First-principles data

According to PBEsol, Mg3ZnO4 in C2/m, #12 has a G_VRH of 108.0 GPa and an aggregate Young's modulus Y (VRH) of 266.5 GPa. According to PET-MAD-S 1.6 (machine-learned potential), KYPt2P2 in Pmm2, #25 has a G_VRH of 31.78 GPa and an aggregate Young's modulus Y (VRH) of 85.24 GPa. According to PET-OMat-S (machine-learned potential), Pd6AlBBi in P-6, #174 has a G_VRH of 30.03 GPa, an aggregate Young's modulus Y (VRH) of 83.85 GPa, an elastic constant C11 of 159.6 GPa, an elastic constant C12 of 119.3 GPa, an elastic constant C13 of 120.3 GPa and an elastic constant C33 of 175.8 GPa. At the PET-OMat-S (machine-learned potential) level, PtNi3GeSi3 in Pm, #6 shows a G_VRH of 60.00 GPa and an aggregate Young's modulus Y (VRH) of 159.7 GPa. At the MACE-MPA-0 (machine-learned potential) level, Cd2BiAsTe6 in P31m, #157 shows a G_VRH of 6.40 GPa, an aggregate Young's modulus Y (VRH) of 17.59 GPa, an elastic constant C11 of 40.51 GPa, an elastic constant C12 of 26.84 GPa, an elastic constant C13 of 19.07 GPa and an elastic constant C33 of 21.56 GPa. According to EAM (force field), AlMoCo4 in F-43m has a G_VRH of 59.40 GPa, an aggregate Young's modulus Y (VRH) of 156.5 GPa, an elastic constant C11 of 203.4 GPa, an elastic constant C12 of 112.2 GPa, an elastic constant C44 of 70.88 GPa and a ν_VRH of 0.317. According to r2SCAN, Y3InN4 in I4/mmm has a G_VRH of 113.1 GPa, an aggregate Young's modulus Y (VRH) of 277.0 GPa, an elastic constant C11 of 308.1 GPa, an elastic constant C12 of 91.91 GPa and an elastic constant C13 of 103.7 GPa. At the SevenNet-l3i5 (machine-learned potential) level, Cu2InGaO4 in P-3m1, #164 shows a G_VRH of 43.37 GPa, an aggregate Young's modulus Y (VRH) of 118.0 GPa, an elastic constant C11 of 176.2 GPa, an elastic constant C12 of 89.32 GPa, an elastic constant C13 of 106.0 GPa and an elastic constant C33 of 396.5 GPa.